With DFT (PBE), we obtain for VIr4 (I4/m, No. 87) an enthalpy of formation of -0.3 eV per atom.
Calculations on CoMnFeO3F (Pnma) with r2SCAN+U yield a largest atom-resolved magnetic moment of 4.16 Bohr magnetons, a μ0M of 0.29 T and an energy advantage of parallel spin alignment over the best alternative arrangement of -91.9 meV per magnetic atom.
Calculations on LuScAl2O6 (Pmc21, No. 26) with DFT (PBE) yield an enthalpy of formation of -3.2 eV per atom.
With r2SCAN+rVV10, we obtain for YNi5 (P6/mmm) a calculated energy gap of 0.0 eV. In experiments on it, the band gap is 0 eV (Haucke compound, a metal, no gap).
Calculations on γ-cesium lead iodide (Pnma, No. 62) with DFT (r2SCAN) yield a D_calc of 5.14 g/cm^3, an energy above the convex hull of competing phases of -20 meV/atom and a cohesive energy Ec of 2.66 eV per atom.
Calculations on RbCa2InBr6 (Pmn21, No. 31) with hybrid DFT (HSE06) yield a calculated direct band gap of 4.44 eV.
Calculations on LaYCo2O6 (Cm, No. 8) with r2SCAN+U yield a D_calc of 6.88 g/cm^3.
With DFT (r2SCAN), we obtain for CsHSO3 (R3m) a calculated energy gap of 6.7 eV.
Calculations on Cs2AuO (Pnnm, No. 58) with DFT (r2SCAN) yield an enthalpy of formation of -0.9 eV per atom.
Calculations on PdZrF6 (R-3, No. 148) (compare: mixture) with DFT (PBEsol) yield a PBEsol equilibrium volume of 17.02 Å³/atom, a formation energy calculated with the PBEsol functional of -2.686 eV per atom and a PBEsol max. site moment of 1.36 Bohr magnetons.
Calculations on HfMoO4(TeO3) (Cm) (no spin) with DFT (r2SCAN) yield a volume of 18 Å³/atom.
With DFT (r2SCAN), we obtain for BaIr2Ge2 (I4/mmm, No. 139) a bulk modulus B of 78 GPa.
With r2SCAN+rVV10, we obtain for Mg3FeO4(OH) (P-3m1, No. 164) a total magnetic moment per atom of 0.0 μB/atom.
Calculations on Tl2ReCl6 (Fm-3m, No. 225) with r2SCAN+rVV10 yield a D_calc of 5.81 g/cm^3, an energy above the convex hull of competing phases of -121 meV/atom and a cohesive energy Ec of 3.45 eV per atom.
Calculations on La3Al2Ge2 (Immm, No. 71) with DFT (r2SCAN) yield a volume of 26 Å³/atom.
With hybrid DFT (HSE06), we obtain for LiBiHf2O6 (Pmc21, No. 26) a calculated direct band gap of 4.88 eV.
Calculations on PuMnH8 (P4/nnc) with PET-OMat, harmonic (on a structure that the potential relaxed and DFT didn't) yield a wavenumber of the lowest-lying q = 0 optical phonon computed with an ML potential (negative for an unstable mode) of 60 1/cm, an ω_max(Γ) (MLIP, no LO-TO splitting) of 1892 1/cm, a lowest vibrational wavenumber among modes that double the unit cell (machine-learned force field, negative when imaginary) of 48 1/cm, a largest imaginary phonon frequency from a machine-learning potential (given as negative, 0 if none) of 0 1/cm, an upper limit of the phonon spectrum predicted by an ML potential of 1892 1/cm and a MLIP-predicted mean phonon wavenumber of 894 1/cm.
Calculations on Mn3Cu6Ge4 (P6/mmm, No. 191) with DFT (r2SCAN) yield a volume of 14 Å³/atom.
With r2SCAN+rVV10, we obtain for BaGa2Se4 (I422, No. 97) a total magnetic moment per atom of 0.0 μB/atom.
With DFT (r2SCAN), we obtain for Na2C2O4(CO3) (P21/m, No. 11) a volume of 14 Å³/atom.
Calculations on Zr2Fe3Al (P63/mmc) with DFT (r2SCAN) yield a largest atom-resolved magnetic moment of 2.34 Bohr magnetons, a μ0M of 0.00 T, an abs(P(EF)) of 0.0 % and an energy advantage of parallel spin alignment over the best alternative arrangement of -15 meV per magnetic atom.
Calculations on Zn2Ge3O8 (P4332, No. 212) with DFT (r2SCAN) yield an enthalpy of formation of -1.8 eV per atom.
Calculations on CoMnCrO4 (C2/c, No. 15) with r2SCAN+U yield a volume of 11 Å³/atom.
Calculations on potassium metatitanate (Cmc21, No. 36) with DFT (PBE) yield an enthalpy of formation of -2.4 eV per atom. In the lab, K2TiO3 (Cmcm) shows a formation enthalpy of -1610 kJ/mol, or -2.781 eV/atom.
With DFT (r2SCAN), we obtain for ThVS3 (Pnma, No. 62) a D_calc of 6.15 g/cm^3, an energy above the convex hull of competing phases of 2 meV/atom and a cohesive energy Ec of 5.81 eV per atom.
Calculations on Na3Ti6NbO16 (P21/m, No. 11) with r2SCAN+rVV10 yield a D_calc of 3.38 g/cm^3, an energy above the convex hull of competing phases of 51 meV/atom and a cohesive energy Ec of 6.35 eV per atom.
Calculations on BaAl2TeSe3 (Aem2, No. 39) with HSEsol yield an enthalpy of formation of -1.4 eV per atom.
Calculations on VNiSi (Pnma, No. 62) with DFT (r2SCAN) yield a D_calc of 6.25 g/cm^3, an energy above the convex hull of competing phases of -51 meV/atom, a cohesive energy Ec of 5.28 eV per atom and a DOS at EF of 0.24 per eV per atom.
Calculations on Fe3Ti3O10 (Cm) with r2SCAN+U yield a D_calc of 4.23 g/cm^3 and an energy above the convex hull of competing phases of 16 meV/atom.
With r2SCAN+rVV10, we obtain for mercury(I) oxide (C2/c, No. 15) a D_calc of 11.08 g/cm^3 and a cohesive energy Ec of 1.71 eV per atom.
With DFT (r2SCAN), we obtain for PdV2S4 (I-4m2) a largest atom-resolved magnetic moment of 1.54 Bohr magnetons, a μ0M of 0.00 T and an abs(P(EF)) of 0.0 %.
Calculations on L21 Ru2NbAl with derived from r2SCAN and from the RPA on formation and cohesion (on PBE's orbitals) yield a random-phase approximation (RPA) correction to the energy of formation of 0.07 eV per atom.